First-principles data

## Ir(MeCp)(cod) adsorbed on Ir(111) precovered with 7.4 O per nm², 1.61 nm² cell, cod: 1,5-cyclooctadiene
rev-vdW-DF2 results
remark: this method missed its lab check on clean surfaces; includes a transfer of charge that depends on the cell, and is probably overstated; it binds differently on the clean surface
change in adsorption energy from the clean surface (positive if weaker): 0.03 eV

## reaction 3 MoO2Cl2(g) + 4 NH3(g) → Mo(s) + 2 MoOCl3(g) + 2 H2(g) + 2 N2(g) + 4 H2O(g)
RPBE//rev-vdW-DF2 results
remark: this method missed its lab check, putting depositions too far uphill
electronic reaction energy: 4.16 eV
reaction free energy with each gas at 1 bar (200 °C): 1.55 eV
reaction free energy with each gas at 1 bar (300 °C): 1.11 eV
reaction free energy with each gas at 1 bar (400 °C): 0.67 eV

## Rh(Me-amd)(CO)2 adsorbed on Rh(111) precovered with 10.2 Si per nm², 1.57 nm² cell, Me-amd: N,N'-dimethylacetamidinate
optB88-vdW//rev-vdW-DF2 results
remark: the same calculation in rev-vdW-DF2 missed its lab check on clean surfaces; the surface itself rearranges; a ligand is bound by another atom than usual; it binds differently on the clean surface
change in adsorption energy from the clean surface (positive if weaker): 0.04 eV

## monoclinic zirconium(IV) oxide, vacancy–magnesium defect pair (V_O–Mg_Zr), charge +1, spin 1/2, on the O site with 3 Zr at a mean 2.09 Å, about C1 symmetry, nucleus: O with 3 Zr at 2.05 to 2.20 Å, 2.6 Å from the atom with the most spin
HSE06 results
remark: this charge is never the stable one
principal ¹⁷O hyperfine value (smallest in size): -3.75 MHz
principal ¹⁷O hyperfine value (middle in size): -4.18 MHz
principal ¹⁷O hyperfine value (largest in size): -40.2 MHz
core-polarization part of the isotropic ¹⁷O hyperfine coupling: 10.1 MHz

## the fourth transition state in the aqueous cleavage of the Ta-O bond of TaO(OH)2-OTaO(OH)2 (a cluster model of Ta2O5) by HO2⁻ (keeping its O-O bond), 3 further explicit waters, etchant at 1 mol/L, a path on which the metal first binds the new group; at this point: 2 H transfers
ωB97M-V/SMD//B3LYP-D4 results
Ta-O Wiberg bond order (bond to the leaving group): 0.52
intrinsic atomic orbital charge on the central Ta: 1.94 e
intrinsic atomic orbital charge on the leaving O: -0.86 e

## pristine W(110), one impact of a neutral 5 eV F atom, impacting along the normal, in-plane distances 0.87 Å from the uppermost W and 0.84 Å from an W 2.1 Å below the top, at 0 K
r²SCAN molecular dynamics results
remark: one trajectory, not a mean
kinetic energy of the atoms that stay (at the run's end, after 239 fs): 1.35 eV
gain in potential energy (at the run's end, after 239 fs): 1.37 eV
energy carried off by the damping that stands for the surrounding solid (at the run's end, after 239 fs): 0.36 eV

## beta-gallium sesquioxide, tantalum replacing gallium (Ta_Ga), Ga sublattice position coordinated by 6 O atoms, mean separation 2.00 Å, total spin magnetization 0 μB (charge state +2), 1 μB (charge state +1)
HISS results
mass-weighted displacement ΔQ between the charge states (+2/+1): 1.84 amu^½ Å
largest displacement of an atom between the charge states (+2/+1): 0.14 Å

## amorphous In-Zn mixed oxide with a molar In-to-Zn ratio of 1:5, O atom (bonded to 3 Zn; to 4 Zn without the defect; 2.51 Å from the defect) at interstitial H (charge +1; as a hydroxyl; nearest metals Zn at 2.4 Å, Zn at 2.4 Å, Zn at 2.6 Å, Zn at 2.6 Å and In at 2.7 Å)
r2SCAN results
remark: not checked against measurements; a learned potential made the glass; without the cell's charged background, about 0.2 eV higher per unit of positive charge; with the core hole its sign may differ
initial-state O 1s binding-energy shift (relative to its element's mean in the defect-free film): -0.57 eV
initial-state O 1s binding-energy shift (relative to the same atom without the defect): 0.05 eV

## free-standing monolayer h-BN with a Stone-Wales defect and one adsorbed Sc atom
r²SCAN+rVV10 results
remark: not checked against measurements; a trap on the path costs more to leave; from below, a trap on the path costs more to leave; the highest hop lies on one face, not in the crossing
barrier to pass through the sheet from where it lands (from above): 3.60 eV
barrier to pass through the sheet from where it lands (from below): 0.39 eV

## β-phase Si3N4 (0001) surface with areal densities of 6.0 NH2/nm² and 6.0 NH/nm², band of the antisymmetric N-H stretch of hydrogen-bonded NH2 bonded to Si (one mode per cell) at the reacting site after the step N-H* + N-Hf(NH2)3* → (N)2Hf(NH2)2* + NH3 (earlier: HfCl4 binds at N-H and loses Cl as HCl, then NH3 replaces the grafted group's Cl with NH2, releasing HCl (three times)), supercell cross-section 1.5 nm²
r²SCAN+rVV10 results
remark: such values missed their lab check in r2SCAN+rVV10; the product may have lower forms
harmonic wavenumber: 3509 cm-1
harmonic wavenumber with D in place of H: 2578 cm-1

## bare Cu(111) surface, N atom (bonded to 2 C and Si) of intact adsorbed SiH2(NEt2)2, adsorbate coverage of 0.67 per nm²
RPBE ΔSCF on r²SCAN+rVV10 geometries results
remark: not checked against measurements
core-level N 1s binding-energy shift (relative to N bonded to 2 C and Si in gaseous SiH2(NEt2)2, after adding the adsorbate-free surface's work function): -0.56 eV

## bcc columbium, vacancy-assisted diffusion of substitutional indium on niobium sites, path: the lowest for long-range travel
RPBE results
remark: a rival form or path lies close; the same calculation in PBEsol missed its lab check
lowest principal value of the saddle's elastic dipole less the ground state's orientation average (positive if it expands the crystal): -3.9 eV
middle principal value of the saddle's elastic dipole less the ground state's orientation average (positive if it expands the crystal): 2.1 eV
highest principal value of the saddle's elastic dipole less the ground state's orientation average (positive if it expands the crystal): 2.2 eV

## HF + H3PO4 attack on the Si-O bond of the borosilicate glass cluster Si(OH)3-OB(OH)2, aqueous phase, 1 M pre-complexed etchant, +3 explicit H2O, associative route
LC-ωPBE-D3(BJ)/SMD//B3LYP-D4 results
remark: this method missed its lab check
Gibbs energy barrier at 25 °C (largest rise from the reactants or any minimum reached first): 66.7 kJ/mol
log10 of the Eyring rate per bond in s⁻¹ (25 °C, 1 mol/L of preassociated etchant): 1.1

## reaction Al(N(CH3)2)2(Cp)* → Al(N(CH3)2)(Cp)* + N(CH3)2* on Al-terminated D023-ZrAl3(110)
rev-vdW-DF2 results
Al-N distance in the transition state (breaking bond): 2.91 Å
magnitude of the transition state's imaginary frequency (rigid slab): 119 cm-1
net Bader charge on the adsorbate in the transition state: -1.40 e
zero-point correction to the forward barrier: -0.05 eV

## amorphous HfO2 film on amorphous InGaZnO4, O atom (bonded to 3 Hf at 2.03 to 2.07 Å; 2.4 Å from the defect's centre; 1.9 Å into the amorphous HfO2 from the interface) at an O vacancy (charge 0; 1.8 Å into the amorphous HfO2 from the interface) in a stack
r²SCAN ΔSCF on HSE06 geometries results
remark: atoms' shifts narrowly missed their lab check; one small model of the interface; this charge may be bound only by the small cell
core-level O 1s binding-energy shift (relative to the same atom without the defect): 0.17 eV

## second transition state in the aqueous cleavage of the Si-Si bond of SiF3-SiH3 (a cluster model of silicon) by acid hydrolysis with H3O⁺, 3 further explicit waters, etchant at 1 mol/L, associative path; at this point: Si-Si breaks and H transfer
ωB97M-V/SMD//B3LYP-D4 results
Si-Si Wiberg bond order (bond to the leaving group): 0.23
intrinsic atomic orbital charge on the central Si: 2.04 e
intrinsic atomic orbital charge on the leaving Si: -0.16 e